First-principles data

Task: estimate the PBEsol with the coupling to phonons result for SrRu2Ge2 in I4/mmm.
Answer: Sommerfeld coefficient 5.18 mJ/(mol K²)

Q: What does HSE06, changed by as much as spin-orbit coupling changes PBE's give for RbH2IBr2 in No. 8 (gap: HSE06, wavelength: 589, thickness: 500)?
A: The calculated band gap in the presence of spin-orbit coupling is 5.27 eV.

Task: estimate the PBEsol against the same mixture result for BaMo3Te3 in P63/m (compare: mixture).
Answer: formation energy with respect to competing phases (PBEsol) 49 meV per atom

Task: estimate the r²SCAN result for MgCaAs in No. 129.
Answer: net magnetization 0.3 μB per atom

Q: What does r²SCAN give for molybdenum dinitride (MoN2) in No. 194 (temperature: 300)?
A: The lattice thermal conductivity along the most conductive direction at 300 K (BTE, r2SCAN) is 137.94 W m⁻¹ K⁻¹, the lattice contribution to the thermal conductivity at 300 K (directional average, single isotope per element, r2SCAN + BTE) is 178.04 W m⁻¹ K⁻¹, the 4-phonon to total scattering rate ratio for heat-carrying modes (phonon BTE, r2SCAN, 300 K) is 1 % and the r2SCAN BTE mean free path Λ50 at 50% thermal conductivity accumulation at 300 K is 204.4 nm.

Task: estimate the r²SCAN+rVV10 result for Ba3Sc2H2O5 in I4/mmm.
Answer: crystal density 4.90 g/cm^3 and cohesive energy of the solid 5.58 eV per atom

Task: estimate the r²SCAN result for AlBaLi8 in No. 166.
Answer: E_f 0.0 eV per atom

Task: estimate the a learned potential result for sodium disilicate (Na2Si2O5) in No. 37.
Answer: energy of the lowest competing structure found in a search relative to this crystal (both relaxed with a machine-learning potential, not DFT) -16 meV per atom

Task: estimate the rev-vdW-DF2 result for 2H-tungsten diselenide in No. 194.
Answer: net magnetization 0.0 μB per atom

Task: estimate the r²SCAN result for VTiP in No. 62.
Answer: calculated energy band gap 0.0 eV

Task: estimate the r²SCAN result for YBa2AsO6 in No. 225.
Answer: high-frequency relative permittivity 4.14, wavenumber of the lowest optical phonon at the Γ point 122 cm-1 and highest zone-centre phonon wavenumber with the longitudinal-optical (LO) correction 740 cm-1

Q: What does PBEsol, Reuss's bound at 300 K give for LaRh5Pd2Ga9 in I4mm?
A: The Reuss lower bound on the bulk modulus at T = 300 K from GGA-PBEsol is 142.9 GPa.

Task: estimate the r²SCAN+rVV10 result for tin monoxide (SnO) in No. 45.
Answer: net magnetization 0.0 μB per atom

Task: estimate the r²SCAN+D4 result for Mo2TeO8 in P-3m1.
Answer: calculated energy band gap 2.7 eV

Q: What does r²SCAN give for BePt2 in No. 225?
A: The volume is 14 Å³/atom.

Q: What does derived from perturbation theory for the dielectric response (r²SCAN) give for K2TlInTe4 in I-42m?
A: The maximum principal refractive index n_max is 3.25 and the ⟨Z*⟩(Tl) is 3.16 e.

Q: What does r²SCAN+rVV10 give for PdV2S6 in C2/m?
A: The transport spin polarization (negative if minority spins dominate) is 0.0 %, the rms group velocity of electrons at the Fermi energy is 4.53 10⁵ m/s, the smallest principal plasma frequency is 0.49 eV, the ρ0λ is 52.7 10⁻¹⁶ Ω m², the resistivity–mean free path product along the most favorable axis is 21.4 10⁻¹⁶ Ω m² and the resistivity scaling figure of merit ρ0 × λ (worst axis) is 628.2 10⁻¹⁶ Ω m².

Q: What does r²SCAN give for Ga2PdY in No. 63?
A: The energy width of the hyperbolic regime is 0.00 eV, the C* (CIE L*C*h) is 4, the CIE L* is 77, the CIELAB a* is 0.00, the CIELAB b* is 4 and the minimum principal-axis plasma energy ħω_p,min is 4.29 eV.

Task: estimate the r²SCAN+rVV10 result for alpha-sodium thiophosphate.
Answer: wavenumber of the lowest optical phonon at the Γ point 32 cm-1, highest zone-centre phonon wavenumber with the longitudinal-optical (LO) correction 563 cm-1 and average frequency ω_avg of the polar lattice vibrations 112 cm-1

Q: What does HSE06 give for triphosphorus pentanitride (P3N5) in No. 44?
A: The calculated energy band gap is 2.5 eV.
Measurements on P3N5 (amorphous) find an optical gap of 5.1 eV (film, approximate value).

Q: What does r²SCAN+rVV10 give for Tl2ThSn2Te5 in C2/m?
A: The net magnetization is 0.0 μB per atom.

Q: What does r²SCAN give for Mo2NbTi in No. 225?
A: The volume is 16 Å³/atom.

Task: estimate the vdW-DF-cx result for NbSCl in No. 216.
Answer: crystal density 4.42 g/cm^3 and DOS at the Fermi level 0.729 per eV per atom

Q: What does PET-OMat, anharmonic (SCPH), at 300 K, on a structure that the potential relaxed and DFT didn't give for K3CoF6 in Fm-3m (temperature: 300)?
A: The mean atomic volume at 300 K by SCPH with a machine-learned force field (MLFF) is 17.11 Å³/atom.